Crystal	Space group	System	Method	Remark	Result
HfZrO4	Pc	Y on Zr's site, net spin 1 μB at charge 0 and 0 μB at charge -1	HISS	the same atoms are lower as another defect; such values missed their lab check	vertical emission energy if radiative (electron capture at charge 0) 3.99 eV
4H-SiC	P63mc	S on C's site next to a vacancy of C, on the hexagonal site of C and the hexagonal site of C, net spin 1 μB at charge +1 and 0 μB at charge 0	HSE06	such energies were too low in their lab check	vertical emission energy if radiative (electron capture at charge +1) 0.94 eV; vertical photoionization energy (electron release from charge 0) 1.99 eV; vertical emission energy if radiative (hole capture at charge 0) 1.15 eV; vertical photoionization energy (hole release from charge +1) 2.20 eV